Calculated properties

formula & case & method & remark & result \\
\hline
Si dangling bond (backed by three N) with added O near the interface of SiO2 on Si3N4 & at a depth of 2.0 Å in amorphous Si$_{3}$N$_{4}$ from interface 1 & HISS & one site in one model; the site was built around H, so may be tight; a lower structure may be missing; the defect moves or rebonds away from this site; not checked against measurements & E$_{reaction}$ (passivation, O$_{2}$ reservoir) at E$_{F}$ = E$_{midgap}$ of amorphous Si$_{3}$N$_{4}$, negative for exothermic -4.03 eV; ΔE for passivation by H$_{2}$O with H$_{2}$ released, negative if exothermic, E$_{F}$ at mid-gap of a-Si$_{3}$N$_{4}$ -1.27 eV \\
Ga dangling bond (backed by three N) with added O near the interface of SiO2 on the polar faces of GaN & interface 1 (SiO$_{2}$ on Ga-polar GaN(0001)), 0.6 Å into the GaN & HISS & one site in one model; the site was built around H, so may be tight; a lower structure may be missing; the passivant also bonds to other atoms; not checked against measurements & passivation reaction energy relative to O$_{2}$ molecules, with the Fermi level at GaN midgap (negative if exothermic) -0.76 eV; passivation reaction energy (negative if exothermic) from H2O, releasing H2 (Fermi level at mid-gap of GaN) 2.00 eV \\
Se vacancy with added O near the interface of amorphous HfO2 on monolayer WSe2 & within 1L WSe$_{2}$, 1.6 Å away from interface no. 1 & r²SCAN+rVV10 & one site in one model; not checked against measurements & passivation reaction energy (negative if exothermic) exchanging atoms with O2 molecules (Fermi level at mid-gap of monolayer WSe2) -4.66 eV; passivation reaction energy (negative if exothermic) from H2O, releasing H2 (Fermi level at mid-gap of monolayer WSe2) -2.18 eV \\
dangling bond on a Si atom back-bonded to three Si atoms, with O added, near the interface between HfO$_{2}$ and Si(001) & at a depth of 0.6 Å in Si, measured from interface 1 between its upper (001) face and HfO$_{2}$ & r2SCAN & one site in one model; the site was built around H, so may be tight; a lower structure may be missing; the passivant also bonds to other atoms; not checked against measurements & energy of passivation with O$_{2}$ molecules as the source or sink of atoms (E$_{F}$ midway between the Si VBM and CBM, negative if exothermic) -3.54 eV; passivation reaction energy (negative if exothermic) from H2O, releasing H2 (Fermi level at mid-gap of Si) -1.05 eV \\
a Si dangling bond (backed by two N and one O) with added O near the interface of Si4O5N2 on Si(001) & 1.9 Å into the amorphous Si4O5N2 from interface 1 & HSE06 & one site in one model; the site was built around H, so may be tight; a lower structure may be missing; the passivant also bonds to other atoms; not checked against measurements & energy of passivation with O$_{2}$ molecules as the source or sink of atoms (E$_{F}$ midway between the Si VBM and CBM, negative if exothermic) -3.40 eV; passivation reaction energy (negative if exothermic) from H2O, releasing H2 (Fermi level at mid-gap of Si) -0.78 eV \\
Si dangling bond (backed by two Ge and one Si) with added O near the interface of HfO2/SiO2 on Si0.75Ge0.25(001) strained to Si & 0.6 Å into the Si$_{0.75}$Ge$_{0.25}$ from interface 4, lower (001) face of Si$_{0.75}$Ge$_{0.25}$ against SiO$_{2}$ & HISS & one site in one model; the site was built around H, so may be tight; a lower structure may be missing; the passivant also bonds to other atoms; not checked against measurements & passivation reaction energy relative to O$_{2}$ molecules, with the Fermi level at Si$_{0.75}$Ge$_{0.25}$ midgap (negative if exothermic) -5.05 eV; passivation reaction energy (negative if exothermic) from H2O, releasing H2 (Fermi level at mid-gap of Si0.75Ge0.25) -2.29 eV \\